Relaxed structures from a DFT study of interstitial H in amorphous Sn-Zn oxide (Sn:Zn = 1:1)

They can include metastable forms and reference structures, such as a clean host or a free molecule. Learned potentials proposed many of the starting structures, and made any amorphous part.

A periodic cell (HO93Sn31Zn31, charge -1), relaxed in HSE06:
156
Lattice="12.501 0 0 0 12.501 0 0 0 12.501" pbc="T T T"
Zn 5.136 3.03 0.149
Zn 2.84 0.362 0.158
O 1.282 11.764 0.162
O 5.833 1.052 0.274
O 10.22 3.877 0.274
Zn 1.135 9.807 0.345
Zn 10.523 9.509 0.43
O 8.146 5.531 0.632
Zn 4.663 10.567 0.682
O 11.138 0.532 0.762
O 3.468 2.056 0.837
Sn 11.785 2.654 0.806
Zn 2.218 3.613 0.848
O 1.158 7.013 0.827
Sn 7.312 12.438 1.047
Sn 8.431 3.525 1.092
O 8.586 1.521 1.283
O 0.392 4.263 1.286
O 4.409 7.129 1.535
O 2.643 9.421 1.491
O 11.979 10.119 1.519
O 6.431 10.652 1.46
O 3.859 12.022 1.74
O 0.817 1.629 1.842
H 3.325 4.429 1.792
O 10.627 6.495 1.753
Sn 0.229 12.151 1.787
O 7.748 8.21 1.947
O 8.87 11.455 1.927
O 5.582 3.065 2.112
Sn 2.607 7.553 2.207
Sn 12.484 6.003 2.265
Sn 4.686 1.227 2.37
Sn 9.951 0.635 2.526
Zn 6.053 7.412 2.501
O 10.915 2.439 2.659
O 6.509 0.494 2.941
Zn 9.168 7.285 2.938
Sn 7.661 9.96 2.934
Zn 2.967 10.714 2.908
O 8.261 3.914 3.023
O 1.845 5.928 3.23
O 0.365 7.882 3.239
Zn 11.512 9.384 3.336
Zn 3.024 4.34 3.434
O 1.431 11.733 3.375
O 11.42 12.018 3.39
Zn 0.261 2.392 3.598
Sn 6.279 4.072 3.648
O 6.448 6 3.734
O 9.546 9.219 3.711
O 11.735 4.944 3.829
O 3.054 8.292 4.035
O 6.196 8.833 4.007
O 3.993 1.226 4.244
Zn 9.771 4.505 4.194
O 9.23 0.943 4.325
O 4.168 10.8 4.377
O 1.632 3.452 4.535
O 4.508 4.209 4.589
O 7.714 11.123 4.631
O 9.075 6.388 4.684
Sn 7.346 0.643 4.856
O 6.626 2.544 4.881
Sn 0.298 11.832 5.026
Sn 1.297 7.965 5.135
O 0.093 9.723 5.084
Sn 4.607 9.035 5.24
O 0.081 1.337 5.27
Sn 0.621 5.032 5.262
Zn 7.111 6.655 5.436
Zn 8.809 9.786 5.54
O 10.192 3.446 5.747
Sn 3.887 12.286 5.673
Zn 10.438 1.448 5.768
Zn 4.438 2.693 5.765
O 12.244 6.845 5.806
O 2.134 6.127 6.004
Zn 10.336 6.877 6.048
O 5.874 0.105 6.22
O 2.017 11.569 6.206
O 5.337 7.54 6.354
O 2.662 8.746 6.445
Zn 1.359 2.226 6.539
Zn 7.383 3.209 6.59
O 11.552 11.794 6.574
O 8.193 1.413 6.682
O 7.312 5.188 6.748
O 9.987 8.706 6.651
O 3.234 1.411 6.775
Zn 11.496 9.87 6.844
O 0.285 3.94 6.885
O 4.629 10.465 6.888
O 7.609 9.711 7.141
O 5.452 3.316 7.3
Zn 5.453 5.242 7.51
Sn 10.865 3.708 7.597
Sn 6.443 11.2 7.588
O 10.251 5.704 7.744
Sn 2.227 10.205 7.724
O 10.72 1.642 7.796
Zn 1.974 5.724 7.881
Zn 4.245 7.78 7.92
O 0.413 9.574 8.162
Zn 12.06 0.25 8.281
O 8.922 3.465 8.397
O 7.841 7.28 8.365
Sn 9.013 8.812 8.492
Sn 8.777 1.413 8.639
O 1.079 1.647 8.626
Sn 8.349 5.423 8.572
O 4.015 5.989 8.578
O 7.995 12.023 8.571
O 10.141 10.523 8.746
Zn 3.015 1.09 8.77
O 2.364 4.002 8.893
O 3.347 9.038 9.021
O 2.781 11.614 9.018
Zn 5.722 2.958 9.134
Zn 11.46 6.255 9.321
O 0.935 6.481 9.35
O 11.675 4.09 9.389
O 6.582 4.798 9.413
O 10.743 8.113 9.427
O 5.592 11.412 9.391
O 7.07 1.716 9.724
Sn 11.762 9.849 9.871
O 12.426 11.743 9.862
O 4.405 1.766 9.978
Sn 0.795 3.155 9.968
O 8.009 9.533 10.143
O 9.765 0.644 10.23
Sn 4 10.492 10.189
Sn 3.38 5.005 10.306
Sn 8.917 11.317 10.292
O 8.845 5.648 10.597
Sn 5.831 0.51 10.765
Zn 11.518 0.273 11.233
O 2.974 6.722 11.232
O 0.558 8.952 11.212
Sn 0.993 6.989 11.284
O 1.949 4.044 11.418
Sn 6.934 5.232 11.37
O 11.71 6.114 11.402
O 10.511 10.678 11.409
O 12.428 2.087 11.461
O 4.885 4.58 11.487
O 6.341 7.098 11.539
O 4.181 11.967 11.511
Zn 7.79 8.304 11.614
O 7.45 11.946 11.568
O 4.47 9.366 11.711
O 7.09 3.389 12.14
Zn 4.553 7.49 12.115
Sn 9.965 6.067 12.344
O 9.551 8.04 12.283

A periodic cell (HO93Sn31Zn31, charge -1), relaxed in r2SCAN:
156
Lattice="12.501 0 0 0 12.501 0 0 0 12.501" pbc="T T T"
O 1.329 11.653 0.117
Zn 2.745 0.51 0.192
Zn 5.227 3.086 0.311
O 10.305 3.851 0.312
Zn 1.267 9.633 0.257
O 5.756 1.126 0.372
Zn 10.703 9.384 0.371
H 4.773 5.611 0.588
O 1.331 7.032 0.651
Zn 4.573 10.609 0.705
O 11.162 0.455 0.76
O 3.386 2.28 0.841
Sn 11.859 2.549 0.808
Zn 2.326 3.922 0.773
O 8.258 5.568 0.783
Sn 8.525 3.519 1.146
Sn 7.247 12.475 1.123
O 0.451 4.168 1.165
O 8.606 1.514 1.324
O 4.567 7.115 1.287
O 2.778 9.392 1.481
O 12.076 9.972 1.546
O 10.825 6.644 1.639
O 6.332 10.681 1.571
Sn 0.266 12.003 1.747
Zn 6.416 7.079 1.84
O 7.873 8.287 1.848
O 3.749 12.124 1.772
O 0.873 1.465 1.86
Sn 0.173 5.943 2.048
O 8.833 11.468 1.96
Sn 2.813 7.455 2.146
O 5.321 3.19 2.318
Sn 4.592 1.292 2.446
O 2.427 5.408 2.426
Sn 9.975 0.608 2.551
O 11.002 2.377 2.677
Zn 9.359 7.357 2.842
Zn 3.02 10.665 2.918
O 6.471 0.6 2.988
Sn 7.673 9.964 2.958
O 8.248 3.849 3.096
O 0.882 7.532 3.161
Zn 11.311 9.707 3.364
O 1.434 11.607 3.377
O 11.394 11.858 3.384
O 6.359 6.059 3.505
Zn 0.406 2.255 3.586
O 11.73 5.011 3.559
O 9.503 9.216 3.746
Sn 6.267 4.13 3.752
O 3.276 8.107 4.031
Zn 9.787 4.556 4.079
Zn 2.91 4.784 4.208
O 3.924 1.238 4.331
O 4.285 10.735 4.334
O 9.291 1.031 4.368
O 6.642 8.774 4.433
O 9.09 6.401 4.546
O 7.739 11.198 4.641
O 1.466 3.451 4.669
Sn 7.372 0.685 4.897
O 6.555 2.564 4.948
O 4.599 4.385 4.988
O 0.013 9.605 4.992
Sn 0.319 11.74 5.035
Sn 1.28 7.836 5.124
Zn 7.144 6.806 5.179
Sn 4.723 8.964 5.238
O 0.098 1.254 5.279
Sn 0.108 4.863 5.325
O 1.942 5.917 5.611
Zn 8.461 9.63 5.586
O 10.699 3.81 5.657
Sn 3.885 12.211 5.695
Zn 10.547 1.181 5.83
O 12.096 6.824 5.788
Zn 4.501 2.572 5.895
Zn 10.19 6.874 6.078
O 2.01 11.454 6.158
O 5.853 0.138 6.253
O 5.252 7.422 6.366
O 2.584 8.616 6.456
O 11.465 11.769 6.528
Zn 1.344 2.24 6.605
O 7.269 5.299 6.622
O 8.185 1.463 6.683
Zn 7.312 3.262 6.68
O 9.808 8.692 6.663
O 3.202 1.34 6.821
Zn 5.171 5.282 6.818
Zn 11.347 9.824 6.796
O 4.566 10.463 6.88
O 0.339 4.034 7.131
O 7.465 9.711 7.273
O 5.473 3.354 7.381
O 10.659 1.667 7.744
Sn 10.815 3.738 7.685
Sn 2.175 10.131 7.718
Sn 6.367 11.257 7.666
Zn 1.834 5.443 7.759
O 10.135 5.736 7.789
Zn 4.022 7.663 7.915
O 3.781 5.815 8.121
O 0.314 9.561 8.068
Zn 12.008 0.232 8.293
O 8.809 3.507 8.301
O 0.946 1.598 8.591
Sn 8.178 5.484 8.566
O 7.7 7.352 8.588
Sn 8.929 8.852 8.571
O 7.95 12.067 8.637
Sn 8.693 1.456 8.675
Zn 2.905 1.116 8.807
O 10.108 10.545 8.778
O 2.324 3.772 8.862
O 3.33 9.047 9.017
O 2.677 11.614 8.988
O 0.85 6.432 9.133
Zn 5.573 3.107 9.254
Zn 11.401 6.294 9.31
O 10.675 8.116 9.424
O 5.507 11.475 9.442
O 11.514 4.006 9.526
O 6.526 4.89 9.618
O 6.983 1.811 9.75
O 12.436 11.695 9.834
Sn 11.776 9.792 9.864
O 4.308 1.736 10.008
Sn 0.758 3.196 9.98
Sn 3.659 4.818 10.076
O 9.794 0.706 10.239
O 7.973 9.63 10.246
Sn 3.885 10.564 10.21
Sn 8.935 11.38 10.362
O 8.886 5.612 10.65
Sn 5.764 0.567 10.812
O 3.19 6.731 10.815
Sn 1.186 6.746 11.103
O 0.627 8.83 11.12
Zn 11.593 0.205 11.235
O 1.842 4.481 11.33
O 11.787 6.091 11.333
O 0.09 1.998 11.487
Sn 7.027 5.308 11.526
O 10.557 10.695 11.453
O 4.098 12.02 11.59
O 7.418 12.04 11.63
Zn 7.865 8.452 11.737
O 4.51 9.444 11.679
Zn 4.574 7.568 11.821
O 6.482 7.197 11.86
O 7.151 3.4 12.214
O 9.646 8.031 12.195
Sn 10.071 6.063 12.3
O 5.029 4.967 12.373

A periodic cell (HO93Sn31Zn31, charge -1), relaxed in HSE06:
156
Lattice="12.501 0 0 0 12.501 0 0 0 12.501" pbc="T T T"
O 1.347 11.682 0.141
Zn 2.787 0.514 0.178
Zn 1.278 9.678 0.23
O 5.779 1.149 0.328
Zn 5.246 3.128 0.326
O 10.312 3.846 0.307
Zn 10.72 9.41 0.347
O 8.291 5.583 0.717
H 4.899 5.684 0.721
O 1.281 6.975 0.663
Zn 4.611 10.653 0.659
O 11.151 0.463 0.759
Sn 11.85 2.553 0.803
Zn 2.322 3.939 0.823
O 3.412 2.287 0.873
Sn 7.269 0.024 1.077
Sn 8.531 3.555 1.123
O 0.435 4.157 1.222
O 8.605 1.552 1.333
O 4.568 7.184 1.362
O 2.683 9.358 1.524
O 12.065 10.011 1.542
O 6.371 10.735 1.463
O 10.769 6.62 1.655
Sn 0.248 12.029 1.74
O 0.85 1.479 1.848
O 7.804 8.296 1.816
O 3.78 12.137 1.752
O 8.822 11.508 1.951
Sn 0.102 5.928 2.058
Sn 2.749 7.428 2.123
O 5.352 3.181 2.342
Sn 4.61 1.297 2.438
O 2.458 5.393 2.43
Zn 6.146 7.441 2.427
Sn 9.972 0.624 2.542
O 10.994 2.371 2.668
Zn 9.245 7.343 2.848
Sn 7.639 10.009 2.897
Zn 2.967 10.701 2.853
O 6.475 0.587 2.966
O 8.241 3.914 3.062
O 0.84 7.476 3.163
Zn 11.296 9.729 3.351
O 1.415 11.668 3.367
O 11.383 11.871 3.381
Zn 0.378 2.259 3.585
O 11.698 5.03 3.596
O 6.375 6.041 3.737
O 9.461 9.243 3.716
Sn 6.276 4.118 3.778
O 6.25 8.852 3.944
O 3.216 8.021 4.019
Zn 9.753 4.604 4.119
Zn 2.903 4.779 4.228
O 3.951 1.217 4.318
O 4.138 10.748 4.337
O 9.278 0.984 4.361
O 9.038 6.448 4.626
O 7.702 11.165 4.614
O 1.435 3.463 4.663
Sn 7.363 0.664 4.873
O 6.61 2.553 4.94
O 4.591 4.325 5.016
O 0.043 9.599 4.957
Sn 0.329 11.741 5.027
Sn 1.287 7.808 5.103
Sn 4.618 8.981 5.157
O 0.09 1.241 5.281
Sn 0.095 4.861 5.345
Zn 7.116 6.702 5.457
O 1.931 5.905 5.638
Zn 8.699 9.799 5.571
O 10.684 3.836 5.677
Sn 3.86 12.205 5.693
Zn 10.529 1.122 5.84
O 12.112 6.826 5.803
Zn 4.501 2.511 5.872
Zn 10.203 6.884 6.124
O 5.855 0.111 6.212
O 1.99 11.449 6.182
O 5.396 7.579 6.305
O 2.618 8.627 6.386
O 11.479 11.74 6.511
Zn 1.323 2.238 6.607
O 8.207 1.388 6.68
Zn 7.307 3.164 6.723
O 7.212 5.165 6.726
O 9.901 8.737 6.655
O 3.176 1.31 6.802
Zn 11.483 9.782 6.796
Zn 5.141 5.077 6.917
O 4.558 10.495 6.851
O 0.331 4.011 7.128
O 7.545 9.761 7.183
O 5.462 3.187 7.411
Sn 6.378 11.24 7.626
O 10.671 1.645 7.741
Sn 10.826 3.71 7.691
Sn 2.25 10.094 7.696
Zn 1.865 5.492 7.779
O 10.153 5.694 7.805
Zn 4.251 7.659 7.901
O 3.84 5.842 8.121
O 0.395 9.55 8.1
Zn 12.035 0.231 8.291
O 8.835 3.465 8.313
O 7.821 7.316 8.27
Sn 8.96 8.856 8.539
O 0.977 1.609 8.62
Sn 8.209 5.448 8.603
O 7.938 12.048 8.634
Sn 8.704 1.424 8.676
Zn 2.917 1.07 8.796
O 10.119 10.546 8.775
O 2.308 3.842 8.883
O 3.454 9.029 8.956
O 2.69 11.558 8.998
O 0.85 6.445 9.157
Zn 5.586 3.102 9.305
Zn 11.403 6.291 9.307
O 10.697 8.131 9.4
O 5.54 11.426 9.421
O 11.529 3.984 9.519
O 6.569 4.867 9.627
O 7.006 1.788 9.75
O 12.437 11.693 9.834
Sn 11.785 9.8 9.854
O 4.322 1.683 9.989
Sn 0.767 3.205 9.989
Sn 3.644 4.806 10.143
O 9.783 0.673 10.222
O 8.008 9.577 10.226
Sn 3.921 10.537 10.19
Sn 8.931 11.345 10.336
O 8.884 5.669 10.621
Sn 5.786 0.548 10.781
O 3.154 6.703 10.878
Sn 1.164 6.751 11.117
O 0.599 8.827 11.135
Zn 11.567 0.223 11.215
O 11.774 6.091 11.334
O 1.824 4.437 11.364
O 10.557 10.699 11.425
O 0.067 2.011 11.484
Sn 7.015 5.358 11.535
O 6.449 7.246 11.531
O 4.151 12 11.565
O 7.437 12.036 11.6
O 4.286 9.419 11.727
Zn 7.848 8.449 11.83
Zn 4.586 7.548 11.865
O 7.157 3.44 12.206
O 9.652 8.049 12.209
Sn 10.062 6.09 12.285
O 5.105 5.047 12.493

A periodic cell (HO93Sn31Zn31, charge -1), relaxed in r2SCAN:
156
Lattice="12.501 0 0 0 12.501 0 0 0 12.501" pbc="T T T"
O 1.337 11.66 0.113
Zn 2.744 0.53 0.186
Zn 1.318 9.66 0.209
Zn 5.236 3.126 0.312
O 10.318 3.838 0.308
O 5.763 1.152 0.35
Zn 10.76 9.37 0.355
O 8.287 5.585 0.732
H 4.872 5.673 0.7
O 1.291 6.967 0.662
Zn 4.572 10.651 0.696
O 11.157 0.44 0.756
O 3.403 2.295 0.847
Sn 11.86 2.528 0.8
Zn 2.343 3.953 0.818
Sn 7.254 0.009 1.09
Sn 8.523 3.543 1.123
O 0.45 4.138 1.218
O 8.611 1.536 1.319
O 4.579 7.186 1.351
O 6.346 10.71 1.475
O 2.674 9.368 1.552
O 12.09 9.964 1.559
O 10.763 6.611 1.662
Sn 0.254 11.986 1.744
O 0.886 1.445 1.829
O 7.809 8.297 1.765
O 3.738 12.139 1.764
O 8.82 11.483 1.949
Sn 0.097 5.908 2.057
Sn 2.756 7.421 2.125
O 5.343 3.198 2.329
Sn 4.596 1.303 2.437
O 2.483 5.368 2.416
Zn 6.156 7.435 2.402
Sn 9.976 0.604 2.541
O 11.028 2.347 2.686
Zn 9.245 7.318 2.833
Sn 7.644 9.996 2.909
Zn 2.965 10.695 2.889
O 6.463 0.572 2.978
O 8.248 3.881 3.077
O 0.843 7.442 3.173
Zn 11.295 9.678 3.355
O 1.414 11.669 3.396
O 11.367 11.828 3.388
Zn 0.449 2.22 3.562
O 11.674 4.996 3.607
O 6.395 6.051 3.717
O 9.457 9.202 3.723
Sn 6.28 4.119 3.78
O 3.226 8.008 4.027
O 6.289 8.806 3.964
Zn 9.747 4.575 4.128
Zn 2.927 4.772 4.207
O 9.261 1.018 4.343
O 3.921 1.237 4.323
O 4.186 10.745 4.327
O 1.47 3.443 4.644
O 9.046 6.419 4.614
O 7.716 11.152 4.638
Sn 7.359 0.658 4.89
O 6.562 2.538 4.947
O 4.595 4.349 5.022
O 0.04 9.555 4.954
Sn 0.287 11.736 5.047
Sn 1.293 7.798 5.117
Sn 4.635 8.964 5.175
O 0.07 1.257 5.28
Sn 0.123 4.834 5.331
Zn 7.131 6.715 5.442
O 1.952 5.88 5.648
Zn 8.713 9.798 5.599
Zn 10.532 1.512 5.717
O 10.631 3.668 5.665
Sn 3.853 12.205 5.69
O 12.11 6.789 5.814
Zn 4.476 2.528 5.877
Zn 10.201 6.878 6.109
O 5.842 0.111 6.234
O 1.993 11.431 6.168
O 5.397 7.522 6.317
O 2.643 8.596 6.41
Zn 1.321 2.209 6.626
O 11.531 11.661 6.577
O 8.186 1.418 6.682
Zn 7.276 3.163 6.727
O 7.224 5.157 6.7
O 9.893 8.71 6.67
O 3.167 1.316 6.816
Zn 11.495 9.723 6.804
Zn 5.147 5.126 6.887
O 4.554 10.463 6.862
O 0.309 3.986 7.117
O 7.534 9.731 7.196
O 5.432 3.222 7.413
Sn 6.369 11.222 7.646
O 10.668 1.632 7.723
Sn 10.817 3.702 7.721
Sn 2.245 10.088 7.701
Zn 1.882 5.493 7.758
O 10.155 5.684 7.776
Zn 4.246 7.67 7.919
O 3.849 5.846 8.13
O 0.406 9.468 8.108
Zn 12.011 0.198 8.253
O 8.829 3.458 8.347
O 7.781 7.304 8.276
O 0.962 1.591 8.612
Sn 8.197 5.436 8.596
Sn 8.942 8.831 8.578
O 7.941 12.026 8.646
Sn 8.713 1.401 8.673
Zn 2.908 1.072 8.806
O 10.109 10.521 8.799
O 2.317 3.83 8.851
O 3.442 9.017 8.984
O 2.682 11.573 8.995
O 0.864 6.424 9.138
Zn 5.583 3.098 9.301
Zn 11.419 6.269 9.298
O 10.699 8.089 9.405
O 5.525 11.414 9.446
O 11.536 3.998 9.545
O 6.533 4.874 9.626
O 6.993 1.783 9.74
O 12.453 11.675 9.807
Sn 11.793 9.775 9.854
O 4.303 1.703 9.995
Sn 0.782 3.188 9.988
Sn 3.663 4.807 10.112
O 9.798 0.661 10.239
Sn 3.885 10.54 10.22
O 8.006 9.551 10.295
Sn 8.937 11.328 10.371
O 8.884 5.648 10.615
Sn 5.771 0.548 10.791
O 3.186 6.706 10.859
Sn 1.187 6.735 11.11
O 0.622 8.811 11.134
Zn 11.601 0.186 11.208
O 11.795 6.069 11.332
O 1.847 4.441 11.356
O 0.093 1.978 11.481
Sn 7.01 5.369 11.538
O 10.592 10.691 11.454
O 6.46 7.27 11.552
O 4.126 12.013 11.589
O 7.426 12.033 11.613
O 4.22 9.416 11.773
Zn 4.597 7.558 11.856
Zn 7.845 8.476 11.974
O 7.146 3.434 12.194
O 9.679 8.04 12.189
Sn 10.072 6.072 12.275
O 5.071 5.04 12.459

A periodic cell (HO93Sn31Zn31, charge -1), relaxed in HSE06:
156
Lattice="12.501 0 0 0 12.501 0 0 0 12.501" pbc="T T T"
O 1.347 11.667 0.149
Zn 2.785 0.5 0.186
Zn 1.278 9.668 0.236
O 5.782 1.136 0.329
Zn 5.245 3.115 0.327
O 10.314 3.831 0.317
Zn 10.709 9.413 0.353
O 8.286 5.566 0.716
H 4.905 5.674 0.727
O 1.273 6.948 0.673
Zn 4.612 10.644 0.667
O 11.154 0.446 0.763
Sn 11.849 2.532 0.808
Zn 2.327 3.928 0.831
O 3.416 2.271 0.876
Sn 7.269 0.006 1.077
Sn 8.527 3.537 1.12
O 0.436 4.132 1.248
O 8.61 1.534 1.323
O 4.568 7.177 1.368
O 2.663 9.341 1.545
O 12.062 9.996 1.549
O 6.374 10.718 1.467
O 10.758 6.59 1.671
Sn 0.246 12.011 1.749
O 0.862 1.461 1.838
O 7.807 8.277 1.843
O 3.777 12.121 1.759
O 8.823 11.49 1.951
Sn 0.088 5.903 2.066
Sn 2.745 7.407 2.126
O 5.351 3.171 2.342
Sn 4.613 1.283 2.44
O 2.478 5.369 2.425
Zn 6.141 7.436 2.437
Sn 9.971 0.604 2.54
O 11.01 2.345 2.679
Zn 9.239 7.328 2.865
Sn 7.64 9.995 2.909
Zn 2.952 10.692 2.864
O 6.475 0.574 2.965
O 8.239 3.897 3.06
O 0.841 7.428 3.174
Zn 11.303 9.711 3.361
O 1.406 11.674 3.387
O 11.377 11.855 3.39
Zn 0.427 2.24 3.571
O 11.684 5.002 3.627
O 6.387 6.032 3.743
O 9.467 9.23 3.729
Sn 6.276 4.11 3.775
O 3.213 8 4.025
O 6.245 8.845 3.954
Zn 9.744 4.579 4.135
Zn 2.922 4.776 4.221
O 9.26 1.012 4.339
O 3.944 1.207 4.317
O 4.136 10.734 4.338
O 9.046 6.417 4.64
O 7.716 11.165 4.615
O 1.456 3.456 4.66
Sn 7.363 0.661 4.877
O 6.585 2.542 4.936
O 0.065 9.563 4.945
O 4.596 4.326 5.019
Sn 0.309 11.746 5.046
Sn 1.298 7.801 5.104
Sn 4.614 8.968 5.165
O 0.077 1.255 5.281
Sn 0.13 4.852 5.343
Zn 7.116 6.693 5.469
Zn 8.735 9.822 5.579
Zn 10.533 1.529 5.711
O 10.626 3.674 5.678
O 1.944 5.894 5.651
Sn 3.858 12.193 5.691
O 12.121 6.802 5.81
Zn 4.491 2.504 5.867
Zn 10.21 6.883 6.123
O 5.854 0.097 6.212
O 1.999 11.434 6.179
O 5.397 7.559 6.309
O 2.63 8.615 6.393
Zn 1.318 2.218 6.631
O 11.561 11.66 6.567
O 8.187 1.42 6.674
Zn 7.276 3.163 6.726
O 7.208 5.154 6.734
O 9.92 8.73 6.657
O 3.172 1.299 6.804
Zn 11.536 9.724 6.797
Zn 5.129 5.081 6.915
O 4.566 10.477 6.852
O 0.296 4 7.115
O 7.554 9.751 7.173
O 5.435 3.19 7.414
Sn 6.38 11.224 7.624
O 10.663 1.643 7.721
Sn 10.816 3.705 7.724
Sn 2.253 10.085 7.701
Zn 1.872 5.512 7.789
O 10.157 5.678 7.79
Zn 4.267 7.658 7.912
O 3.842 5.844 8.135
O 0.422 9.487 8.13
Zn 12.011 0.202 8.251
O 8.835 3.462 8.345
O 7.833 7.307 8.258
Sn 8.966 8.852 8.53
O 0.971 1.599 8.624
Sn 8.203 5.439 8.606
O 7.942 12.038 8.619
Sn 8.709 1.411 8.656
Zn 2.914 1.051 8.799
O 10.119 10.536 8.783
O 2.288 3.851 8.871
O 3.464 9.021 8.963
O 2.693 11.547 9.005
O 0.845 6.441 9.167
Zn 5.584 3.09 9.305
Zn 11.4 6.285 9.315
O 10.693 8.12 9.407
O 5.544 11.413 9.422
O 11.54 3.99 9.537
O 6.562 4.861 9.63
O 7.003 1.771 9.736
O 12.435 11.685 9.821
Sn 11.788 9.792 9.856
O 4.318 1.672 9.99
Sn 0.77 3.188 9.997
Sn 3.637 4.79 10.143
O 9.781 0.667 10.213
O 8.002 9.572 10.21
Sn 3.925 10.527 10.198
Sn 8.931 11.34 10.33
O 8.88 5.67 10.622
Sn 5.788 0.538 10.779
O 3.147 6.683 10.893
Sn 1.158 6.752 11.125
O 0.592 8.816 11.148
Zn 11.568 0.214 11.201
O 11.771 6.083 11.347
O 1.829 4.401 11.371
O 10.554 10.692 11.427
O 0.06 1.996 11.487
Sn 7.01 5.347 11.538
O 6.444 7.237 11.526
O 4.157 11.99 11.569
O 7.438 12.023 11.598
O 4.261 9.409 11.743
Zn 7.854 8.431 11.788
Zn 4.581 7.538 11.873
O 7.155 3.426 12.2
O 9.645 8.041 12.226
Sn 10.057 6.081 12.292
O 5.107 5.038 12.499

A periodic cell (O93Sn31Zn31), relaxed in r2SCAN:
155
Lattice="12.501 0 0 0 12.501 0 0 0 12.501" pbc="T T T"
O 1.3 11.661 0.118
Zn 2.703 0.521 0.192
Zn 5.114 3.115 0.197
O 10.28 3.833 0.281
Zn 1.239 9.668 0.272
O 5.749 1.141 0.355
Zn 10.673 9.377 0.354
O 11.137 0.461 0.748
O 8.227 5.566 0.67
O 1.238 7.011 0.68
Zn 4.579 10.67 0.695
O 3.359 2.29 0.846
Sn 11.834 2.543 0.794
Zn 2.317 3.952 0.879
Sn 7.254 0 1.092
Sn 8.487 3.552 1.115
O 0.413 4.167 1.18
O 8.597 1.543 1.306
O 4.56 7.18 1.391
O 2.686 9.369 1.516
O 12.036 9.969 1.544
O 6.339 10.715 1.516
O 10.732 6.596 1.641
Sn 0.226 12.004 1.747
O 3.737 12.142 1.747
O 0.865 1.46 1.826
O 7.799 8.284 1.796
O 8.822 11.486 1.955
Sn 0.073 5.924 2.064
Sn 2.745 7.428 2.136
O 5.319 3.241 2.243
Sn 4.606 1.319 2.396
O 2.419 5.378 2.419
Zn 6.16 7.403 2.373
Sn 9.96 0.62 2.54
O 11.013 2.367 2.687
Zn 9.244 7.32 2.827
Sn 7.64 9.984 2.924
Zn 2.978 10.691 2.877
O 6.466 0.598 2.965
O 8.249 3.882 3.073
O 0.836 7.455 3.189
Zn 11.294 9.683 3.361
O 1.411 11.646 3.373
O 11.364 11.848 3.389
Zn 0.44 2.235 3.554
O 11.689 5.005 3.617
Sn 6.262 4.121 3.725
O 6.419 6.045 3.694
O 9.461 9.207 3.73
O 3.218 8.011 4.045
Zn 9.769 4.558 4.114
O 6.346 8.755 4.068
Zn 2.923 4.79 4.195
O 3.921 1.236 4.286
O 4.2 10.717 4.319
O 9.266 1.037 4.353
O 1.479 3.447 4.639
O 9.089 6.41 4.597
O 7.716 11.165 4.637
Sn 7.357 0.668 4.876
O 6.533 2.541 4.903
O 4.595 4.38 4.982
O 0.044 9.559 4.962
Sn 0.306 11.731 5.035
Sn 1.307 7.805 5.132
Sn 4.646 8.936 5.202
O 0.097 1.257 5.268
Sn 0.141 4.829 5.343
Zn 7.175 6.727 5.373
Zn 8.707 9.789 5.587
Zn 10.571 1.5 5.703
O 10.712 3.681 5.673
O 1.99 5.878 5.69
Sn 3.876 12.202 5.657
Zn 4.466 2.553 5.813
O 12.145 6.782 5.837
Zn 10.233 6.883 6.086
O 5.845 0.112 6.225
O 2.019 11.437 6.152
O 5.327 7.416 6.345
O 2.641 8.597 6.443
Zn 1.36 2.19 6.583
O 7.285 5.169 6.642
O 11.566 11.679 6.58
O 8.165 1.461 6.673
Zn 7.271 3.196 6.655
O 9.906 8.708 6.657
O 3.2 1.322 6.796
Zn 11.495 9.744 6.805
Zn 5.177 5.221 6.851
O 4.59 10.425 6.852
O 0.399 3.993 7.144
O 7.531 9.711 7.181
O 5.404 3.302 7.333
Sn 6.384 11.219 7.628
O 10.701 1.63 7.705
Sn 10.871 3.696 7.731
Zn 1.9 5.457 7.739
Sn 2.241 10.117 7.707
O 10.206 5.681 7.765
Zn 4.244 7.706 7.957
O 0.407 9.489 8.118
Zn 12.053 0.22 8.253
O 8.886 3.459 8.339
O 3.904 5.86 8.296
O 7.789 7.293 8.288
Sn 8.228 5.422 8.533
Sn 8.739 1.405 8.644
O 1.024 1.623 8.614
Sn 8.951 8.826 8.551
O 7.961 12.029 8.604
Zn 2.985 1.111 8.795
O 10.102 10.525 8.782
O 2.477 3.796 8.94
O 3.416 9.041 9.009
O 2.718 11.61 8.975
Zn 5.678 3.047 9.168
O 0.922 6.368 9.184
Zn 11.443 6.28 9.273
O 10.715 8.097 9.39
O 5.518 11.489 9.412
O 11.602 3.994 9.547
O 6.52 4.822 9.474
O 7.04 1.775 9.742
Sn 11.77 9.811 9.846
O 12.452 11.702 9.814
O 4.36 1.839 10.008
Sn 0.831 3.171 10.009
O 9.797 0.66 10.222
Sn 3.488 5.033 10.174
O 7.976 9.553 10.242
Sn 3.916 10.564 10.215
Sn 8.914 11.333 10.35
O 8.839 5.602 10.568
Sn 5.775 0.581 10.797
O 3.106 6.852 10.948
Sn 1.092 6.843 11.148
O 0.583 8.86 11.146
Zn 11.579 0.201 11.211
O 11.743 6.09 11.312
O 1.871 4.444 11.383
Sn 6.942 5.274 11.407
O 10.559 10.691 11.44
O 0.111 1.984 11.491
O 6.397 7.16 11.541
O 4.086 12.073 11.544
O 4.851 4.668 11.559
O 7.41 12.028 11.607
O 4.439 9.457 11.732
Zn 7.789 8.399 11.833
Zn 4.584 7.566 11.988
O 7.05 3.438 12.245
O 9.614 8.028 12.167
Sn 10.011 6.057 12.256
